1. TiSnS2Se2 (space group P2/m), under biaxial strain of -2% in the (100) plane: PBE+D3(BJ) DOS within ~0.2 eV of EF 0.204 states/eV per atom, strain energy 6.436 meV atom⁻¹, ⟨σ∥⟩ (tension positive) -2.373 GPa
2. MnPtNi6 (space group Fm-3m), +1.5% uniaxial strain along [001]: PBEsol DOS within ~0.2 eV of EF 1.229 states/eV per atom, maximum local spin moment 3.435 Bohr magnetons, strain energy 1.346 meV atom⁻¹, σ_uniaxial (tensile > 0) 2.630 GPa
3. Ta3NbC2N2 (space group P3m1), uniaxially strained by -1% along [0001]: LDA DOS within ~0.2 eV of EF 0.611 states/eV per atom
4. MgAg2Cd (space group Fm-3m): WC DOS within ~0.2 eV of EF 0.262 states/eV per atom, Fermi velocity averaged over the Fermi surface 13.74 10⁵ m/s
5. hexagonal WC (space group P-6m2), +1.2% shear strain between [1-100] and [11-20]: rev-vdW-DF2 DOS within ~0.2 eV of EF 0.140 states/eV per atom, strain energy 1.093 meV atom⁻¹, shear stress component 2.863 GPa
6. CoCuSi2 (space group Pmn21), under biaxial strain of -1.5% in the (100) plane: PBE DOS within ~0.2 eV of EF 0.356 states/eV per atom, strain energy 2.953 meV atom⁻¹
7. CaMgGe2Si2 (space group R3m), uniaxially strained by -4.5% along [1-100], zero transverse strain: PBEsol DOS within ~0.2 eV of EF 0.224 states/eV per atom, strain energy 17.59 meV atom⁻¹, σ_uniaxial (tensile > 0) -6.138 GPa
8. Ge2Sc2Te5 (space group R3m), under 1 GPa: rev-vdW-DF2 DOS within ~0.2 eV of EF 0.210 states/eV per atom
9. CoNiSnSi (space group P4mm), under biaxial strain of -0.5% in the (001) plane: LDA (remark: doubtful) DOS within ~0.2 eV of EF 0.529 states/eV per atom
10. FeCo2Ni (space group P-6m2): PBEsol DOS within ~0.2 eV of EF 1.164 states/eV per atom, Fermi velocity averaged over the Fermi surface 2.496 10⁵ m/s, spin polarisation of the electronic states near the Fermi level -53.54 %, maximum local spin moment 2.175 Bohr magnetons, Drude plasma energy ħω_p averaged over directions 5.449 eV, intraband plasma energy for polarisation parallel to the basal plane 5.653 eV
11. B2 HfPt (space group Pm-3m): r2SCAN+rVV10 DOS within ~0.2 eV of EF 0.721 states/eV per atom, Fermi velocity averaged over the Fermi surface 6.779 10⁵ m/s
12. Ag3In3SnSb (space group Pm), under biaxial strain of +2.4% in the (010) plane: r2SCAN (remark: doubtful) DOS within ~0.2 eV of EF 0.351 states/eV per atom, strain energy 2.646 meV atom⁻¹